Simulation summary

WHgZnO4 (space group Cc) by MACE-MPA-0+D3(BJ) (machine-learned potential) => G_Hill 25.80 GPa, Young's modulus (Voigt–Reuss–Hill average) 66.10 GPa, highest Gamma-point phonon wavenumber of the calculated cell 840.3 1/cm, mixing enthalpy with respect to C2/c Zn2WO4 and C2/c Hg2WO4 -85.53 meV per atom, VRH Poisson's ratio 0.281, polycrystalline longitudinal sound velocity 3.289 km/s
TaZrAg (space group Cmme) by PET-OMAD-S (machine-learned potential) => G_Hill 19.34 GPa, Young's modulus (Voigt–Reuss–Hill average) 55.06 GPa, VRH Poisson's ratio 0.423, polycrystalline longitudinal sound velocity 3.581 km/s, transverse wave speed c_T in a polycrystalline solid 1.307 km/s, θ_D from elastic constants 166.8 K
NaH3N3C3O3Cl (space group R3m) by DFT (PBEsol) => G_Hill 2.98 GPa, Young's modulus (Voigt–Reuss–Hill average) 8.37 GPa, elastic constant C11 39.69 GPa, elastic constant C12 27.86 GPa, elastic constant C13 6.51 GPa
TaNb2TiC4 (space group Pmmm) by PET-MAD-S 1.6 (machine-learned potential) => G_Hill 170.8 GPa, Young's modulus (Voigt–Reuss–Hill average) 414.4 GPa, VRH Poisson's ratio 0.213, polycrystalline longitudinal sound velocity 7.311 km/s, transverse wave speed c_T in a polycrystalline solid 4.415 km/s, θ_D from elastic constants 654.3 K
ZrAgSe2 (space group P-3m1) by PET-MAD-S 1.6 (machine-learned potential) => G_Hill 21.69 GPa, Young's modulus (Voigt–Reuss–Hill average) 59.33 GPa, elastic constant C11 110.6 GPa, elastic constant C12 56.25 GPa, elastic constant C13 62.71 GPa, elastic constant C33 91.28 GPa
Mg4IrAgSn2 (space group P-6m2) by PET-OMAD-S (machine-learned potential) => G_Hill 27.29 GPa, Young's modulus (Voigt–Reuss–Hill average) 73.01 GPa, elastic constant C11 134.9 GPa, elastic constant C12 98.45 GPa, elastic constant C13 24.89 GPa, elastic constant C33 125.3 GPa
ZnCsAs (space group P4/nmm) by DFT (PBEsol) => G_Hill 14.54 GPa, Young's modulus (Voigt–Reuss–Hill average) 34.27 GPa, elastic constant C11 55.31 GPa, elastic constant C12 9.65 GPa, elastic constant C13 9.45 GPa, elastic constant C33 16.75 GPa
BeMg2STe2 (space group Imm2) by DFT (PBEsol) => G_Hill 15.79 GPa, Young's modulus (Voigt–Reuss–Hill average) 42.81 GPa, VRH Poisson's ratio 0.355, polycrystalline longitudinal sound velocity 4.355 km/s, transverse wave speed c_T in a polycrystalline solid 2.062 km/s
ordered YHf0.75Zr0.25Sb (space group C2/m) by SevenNet-0 (machine-learned potential) => G_Hill 25.20 GPa, Young's modulus (Voigt–Reuss–Hill average) 68.64 GPa, highest Gamma-point phonon wavenumber of the calculated cell 157.6 1/cm, mixing enthalpy with respect to I4/mmm YZrSb and I4/mmm YHfSb -0.631 meV per atom, VRH Poisson's ratio 0.362, polycrystalline longitudinal sound velocity 3.801 km/s
AlZn3Ca2 (space group Cm) by PET-OMAD-S (machine-learned potential) => G_Hill 28.24 GPa, Young's modulus (Voigt–Reuss–Hill average) 70.99 GPa, VRH Poisson's ratio 0.257, polycrystalline longitudinal sound velocity 4.597 km/s, transverse wave speed c_T in a polycrystalline solid 2.629 km/s, θ_D from elastic constants 317.5 K
PNO (space group I212121) by PET-OMAD-S (machine-learned potential) => G_Hill 54.17 GPa, Young's modulus (Voigt–Reuss–Hill average) 117.4 GPa, VRH Poisson's ratio 0.083, polycrystalline longitudinal sound velocity 6.688 km/s, transverse wave speed c_T in a polycrystalline solid 4.509 km/s, θ_D from elastic constants 628.6 K
LuHBr2 (space group P63/mmc) by PET-OMAD-S+D3(BJ) (machine-learned potential) => G_Hill 21.75 GPa, Young's modulus (Voigt–Reuss–Hill average) 54.35 GPa, elastic constant C11 122.2 GPa, elastic constant C12 28.32 GPa, elastic constant C13 7.12 GPa, elastic constant C33 43.65 GPa
ordered Sn0.1Ge0.3Si0.6 (space group I-4m2) by DFT (PBEsol) => G_Hill 52.60 GPa, Young's modulus (Voigt–Reuss–Hill average) 129.1 GPa, elastic constant C11 157.1 GPa, elastic constant C12 26.70 GPa, elastic constant C13 52.58 GPa
HgCu2SiS4 (space group I-42m) by PET-OMAD-S (machine-learned potential) => G_Hill 27.64 GPa, Young's modulus (Voigt–Reuss–Hill average) 74.45 GPa, elastic constant C11 105.2 GPa, elastic constant C12 73.24 GPa, elastic constant C13 68.73 GPa, elastic constant C33 98.51 GPa
LiCuZnSnS2Se2 (space group P1) by MACE-MPA-0 (machine-learned potential) => G_Hill 20.86 GPa, Young's modulus (Voigt–Reuss–Hill average) 54.28 GPa, highest Gamma-point phonon wavenumber of the calculated cell 372.9 1/cm, mixing enthalpy with respect to C2 Cu2ZnSnS2Se2 and C2 Li2ZnSnS2Se2 4.501 meV per atom, VRH Poisson's ratio 0.301, polycrystalline longitudinal sound velocity 4.098 km/s
Sr4SbBiO (space group I4mm) by MACE-MPA-0+D3(BJ) (machine-learned potential) => G_Hill 27.25 GPa, Young's modulus (Voigt–Reuss–Hill average) 67.54 GPa, elastic constant C11 87.23 GPa, elastic constant C12 20.90 GPa, elastic constant C13 24.01 GPa, elastic constant C33 76.79 GPa
ordered GaTe0.25Se0.25S0.5 (space group R3m) by rVV10 => G_Hill 16.89 GPa, Young's modulus (Voigt–Reuss–Hill average) 43.02 GPa, elastic constant C11 85.49 GPa, elastic constant C12 22.57 GPa, elastic constant C13 13.76 GPa
Sn5STe4 (space group C2/m) by DFT (PBEsol) => G_Hill 29.58 GPa, Young's modulus (Voigt–Reuss–Hill average) 73.92 GPa, VRH Poisson's ratio 0.250, polycrystalline longitudinal sound velocity 3.719 km/s, transverse wave speed c_T in a polycrystalline solid 2.148 km/s, θ_D from elastic constants 229.9 K
BaAgI5Br (space group P1) by PET-OMAD-S (machine-learned potential) => G_Hill 4.15 GPa, Young's modulus (Voigt–Reuss–Hill average) 10.63 GPa, VRH Poisson's ratio 0.281, polycrystalline longitudinal sound velocity 1.719 km/s, transverse wave speed c_T in a polycrystalline solid 0.949 km/s, θ_D from elastic constants 89.72 K
BaTiP2O8 (space group P-3m1) by DFT (PBEsol) => G_Hill 42.25 GPa, Young's modulus (Voigt–Reuss–Hill average) 107.4 GPa, elastic constant C11 183.0 GPa, elastic constant C12 105.0 GPa, elastic constant C13 32.61 GPa
SnHfS2Se2 (space group Cm) by HSE06+D3(BJ) => G_Hill 24.95 GPa, Young's modulus (Voigt–Reuss–Hill average) 62.20 GPa, VRH Poisson's ratio 0.246
NbLiK2O4 (space group I-4) by MACE-MPA-0 (machine-learned potential) (remark: doubtful: it relaxed to a cell whose proportions differ from the given one's by over 8%) => G_Hill 13.19 GPa, Young's modulus (Voigt–Reuss–Hill average) 35.63 GPa, elastic constant C11 69.09 GPa, elastic constant C12 29.39 GPa, elastic constant C13 33.73 GPa, elastic constant C33 39.91 GPa
ordered GaP0.8Sb0.2 (space group I-4m2) by GFN1-xTB (tight binding) => G_Hill 33.05 GPa, Young's modulus (Voigt–Reuss–Hill average) 85.03 GPa, elastic constant C11 118.0 GPa, elastic constant C12 30.75 GPa, elastic constant C13 50.32 GPa, elastic constant C33 98.33 GPa
AlVO4 (space group Fd-3m) by PET-MAD-S 1.6 (machine-learned potential) => G_Hill 66.20 GPa, Young's modulus (Voigt–Reuss–Hill average) 178.7 GPa, elastic constant C11 323.6 GPa, elastic constant C12 93.22 GPa, elastic constant C13 179.8 GPa, elastic constant C33 235.3 GPa
silver thioarsenate (space group I-42m) by DFT (PBEsol) => G_Hill 14.32 GPa, Young's modulus (Voigt–Reuss–Hill average) 40.01 GPa, elastic constant C11 77.22 GPa, elastic constant C12 58.42 GPa, elastic constant C13 59.18 GPa
AlNiMn (space group P4/nmm) by PET-OMat-S (machine-learned potential) => G_Hill 89.43 GPa, Young's modulus (Voigt–Reuss–Hill average) 229.7 GPa, elastic constant C11 254.9 GPa, elastic constant C12 134.2 GPa, elastic constant C13 150.3 GPa, elastic constant C33 218.1 GPa
GaZnMg2Ba (space group I4mm) by PET-MAD-S 1.6 (machine-learned potential) => G_Hill 14.34 GPa, Young's modulus (Voigt–Reuss–Hill average) 37.58 GPa, elastic constant C11 50.07 GPa, elastic constant C12 19.91 GPa, elastic constant C13 30.04 GPa, elastic constant C33 37.84 GPa
Cd2ZnSe2Te (space group I-4m2) by PET-OMat-S (machine-learned potential) => G_Hill 16.59 GPa, Young's modulus (Voigt–Reuss–Hill average) 44.16 GPa, elastic constant C11 72.10 GPa, elastic constant C12 21.98 GPa, elastic constant C13 36.31 GPa, elastic constant C33 59.31 GPa
SiSTe (space group P21/c) by PET-OMAD-S+D3(BJ) (machine-learned potential) => G_Hill 13.70 GPa, Young's modulus (Voigt–Reuss–Hill average) 34.16 GPa, VRH Poisson's ratio 0.247
ordered Hf0.5Ti0.5NiSi4 (space group P2/m) by PET-OMat-S (machine-learned potential) => G_Hill 62.25 GPa, Young's modulus (Voigt–Reuss–Hill average) 160.7 GPa, highest Gamma-point phonon wavenumber of the calculated cell 424.7 1/cm, mixing enthalpy with respect to R-3m TiNiSi4 and R-3m HfNiSi4 6.839 meV per atom, VRH Poisson's ratio 0.290, polycrystalline longitudinal sound velocity 6.402 km/s
Ba3CaS4 (space group Cmmm) by DFT (PBEsol) => G_Hill 27.80 GPa, Young's modulus (Voigt–Reuss–Hill average) 70.14 GPa, VRH Poisson's ratio 0.261, polycrystalline longitudinal sound velocity 4.584 km/s, transverse wave speed c_T in a polycrystalline solid 2.606 km/s
CuAg7 (space group Fmmm) by PET-OMAD-S (machine-learned potential) => G_Hill 37.08 GPa, Young's modulus (Voigt–Reuss–Hill average) 100.6 GPa, VRH Poisson's ratio 0.356, polycrystalline longitudinal sound velocity 3.952 km/s, transverse wave speed c_T in a polycrystalline solid 1.869 km/s, θ_D from elastic constants 248.4 K